DFT results

| Formula | Theory | Remark | D(0 K) [eV] |
|---|---|---|---|
| gas-phase dissociation SiCl4(PMe3)⁺ (in loosely held pieces) → SiCl3(PMe3) + Cl⁺ | ωB97M-V//ωB97X-D3(BJ) | not checked against measurements | 9.63 |